Calculated properties

At the MACE-MPA-0 (machine-learned potential) level, GeNi2 (P4/nmm) (biaxial ε∥ = -2%, (001) plane) shows an energy difference ΔE with respect to the unstrained lattice of 7.945 meV/atom and an average in-plane stress (σxx + σyy)/2 (tensile > 0) of -5.258 GPa.

According to PBEsol, chalcopyrite As2SnZn (uniaxially strained by +1.6% along [110]) has an energy difference ΔE with respect to the unstrained lattice of 1.588 meV/atom and an axial stress under uniaxial loading (tensile positive) of 1.322 GPa.

According to CHGNet 0.3.0+D3(BJ) (machine-learned potential), SrTiN2O8 (C2/c) (-3.6% biaxial strain in the (100) plane, other dimensions held) has an energy difference ΔE with respect to the unstrained lattice of 18.76 meV/atom and an average in-plane stress (σxx + σyy)/2 (tensile > 0) of -7.832 GPa.

At the SCAN+rVV10 level, D03-ordered AlFe3 (biaxial ε∥ = +1%, (111) plane) (remark: doubtful) shows an energy difference ΔE with respect to the unstrained lattice of 2.425 meV/atom and an average in-plane stress (σxx + σyy)/2 (tensile > 0) of 2.919 GPa.

According to rVV10, Bi4Se7Si (P-3m1) (biaxial ε∥ = -1.5%, (0001) plane) has an energy difference ΔE with respect to the unstrained lattice of 3.350 meV/atom and an average in-plane stress (σxx + σyy)/2 (tensile > 0) of -1.280 GPa.

According to SevenNet-l3i5 (machine-learned potential), CdCu2Pt4Sc8Zn (P2/m) (biaxial ε∥ = -1.6%, (001) plane) has an energy difference ΔE with respect to the unstrained lattice of 4.768 meV/atom and an average in-plane stress (σxx + σyy)/2 (tensile > 0) of -2.658 GPa.

According to GAM, Cd2Pb2S5Sn (I4mm) (biaxial ε∥ = -0.5%, (110) plane) has an energy difference ΔE with respect to the unstrained lattice of 0.517 meV/atom and an average in-plane stress (σxx + σyy)/2 (tensile > 0) of -0.411 GPa.

According to PET-OMat-S (machine-learned potential), Cd2K2SrTe4 (C2/m) (biaxial ε∥ = -2.4%, (010) plane) has an energy difference ΔE with respect to the unstrained lattice of 4.745 meV/atom and an average in-plane stress (σxx + σyy)/2 (tensile > 0) of -0.866 GPa.

At the MACE-MPA-0 (machine-learned potential) level, CdPb3Zr5 (P63/mcm) (biaxial ε∥ = -0.5%, (0001) plane) shows an energy difference ΔE with respect to the unstrained lattice of 0.898 meV/atom and an average in-plane stress (σxx + σyy)/2 (tensile > 0) of -1.255 GPa.

At the SevenNet-l3i5 (machine-learned potential) level, CaCuFeGe2 (I-4m2) (biaxial ε∥ = +2.4%, (001) plane) (remark: not the ground state) shows an energy difference ΔE with respect to the unstrained lattice of 5.776 meV/atom and an average in-plane stress (σxx + σyy)/2 (tensile > 0) of 2.127 GPa.

According to PET-MAD-S 1.6 (machine-learned potential), fluorite-type AuIn2 (biaxial ε∥ = -1.5%, (110) plane) has an energy difference ΔE with respect to the unstrained lattice of 2.659 meV/atom and an average in-plane stress (σxx + σyy)/2 (tensile > 0) of -1.199 GPa.

According to PET-OMat-S (machine-learned potential), Cr5Fe3Mn3Si5 (R3m) (biaxial ε∥ = -1.5%, (0001) plane) has an energy difference ΔE with respect to the unstrained lattice of 6.032 meV/atom and an average in-plane stress (σxx + σyy)/2 (tensile > 0) of -5.792 GPa.

According to PBEsol, Cl6InK4Tl (C2/m) (biaxial ε∥ = +1%, (010) plane) has an energy difference ΔE with respect to the unstrained lattice of 0.611 meV/atom and an average in-plane stress (σxx + σyy)/2 (tensile > 0) of 0.314 GPa.

According to PBEsol, In2NbO8Ta (P2) (biaxial ε∥ = -1.2%, (010) plane) has an energy difference ΔE with respect to the unstrained lattice of 3.232 meV/atom and an average in-plane stress (σxx + σyy)/2 (tensile > 0) of -3.380 GPa.

At the PET-OMat-S (machine-learned potential) level, Cl6Mn2Pb (P-31m) (uniaxially strained by -2% along [0001]) shows an energy difference ΔE with respect to the unstrained lattice of 0.870 meV/atom and an axial stress under uniaxial loading (tensile positive) of -0.526 GPa.

At the SevenNet-0 (machine-learned potential) level, Au6PdTi (C2/m) (+2% strain along [100], no Poisson relaxation) shows an energy difference ΔE with respect to the unstrained lattice of 3.271 meV/atom and an axial stress under uniaxial loading (tensile positive) of 2.904 GPa.

According to SevenNet-0 (machine-learned potential), InN8ScY6 (C2/m) (biaxial ε∥ = +1%, (001) plane) has an energy difference ΔE with respect to the unstrained lattice of 2.634 meV/atom and an average in-plane stress (σxx + σyy)/2 (tensile > 0) of 2.934 GPa.

According to PET-OMAD-S (machine-learned potential), orthorhombic BeSiN2 (Pna21) (-0.8% uniaxial strain along [010]) has an energy difference ΔE with respect to the unstrained lattice of 0.679 meV/atom and an axial stress under uniaxial loading (tensile positive) of -3.334 GPa.

According to r2SCAN, AgCuHgGeTe4 (I-4) (+1.6% uniaxial strain along [110], other dimensions held) has an energy difference ΔE with respect to the unstrained lattice of 1.640 meV/atom and an axial stress under uniaxial loading (tensile positive) of 1.166 GPa.

According to PET-OMAD-S (machine-learned potential), CuPt7 (Fm-3m) (uniaxially strained by +2% along [111]) has an energy difference ΔE with respect to the unstrained lattice of 4.129 meV/atom and an axial stress under uniaxial loading (tensile positive) of 4.475 GPa.

According to MACE-MPA-0 (machine-learned potential), cubic Nb3Sn ((001) biaxial strain, ε∥ = +3%, ε⊥ = 0) has an energy difference ΔE with respect to the unstrained lattice of 32.73 meV/atom and an average in-plane stress (σxx + σyy)/2 (tensile > 0) of 8.819 GPa.

At the r2SCAN level, NiZn4Zr5 (P4/mmm) ((001) biaxial strain, ε∥ = +1.6%, ε⊥ = 0) shows an energy difference ΔE with respect to the unstrained lattice of 6.551 meV/atom and an average in-plane stress (σxx + σyy)/2 (tensile > 0) of 3.734 GPa.

At the r2SCAN level, wurtzite-stannite Ag2HgSe4Sn (+3% strain along [010], no Poisson relaxation) shows an energy difference ΔE with respect to the unstrained lattice of 4.798 meV/atom and an axial stress under uniaxial loading (tensile positive) of 1.843 GPa.

According to rev-vdW-DF2, F2O6P2Te (P-3) (biaxial ε∥ = +2%, (0001) plane) has an energy difference ΔE with respect to the unstrained lattice of 1.152 meV/atom and an average in-plane stress (σxx + σyy)/2 (tensile > 0) of 0.883 GPa.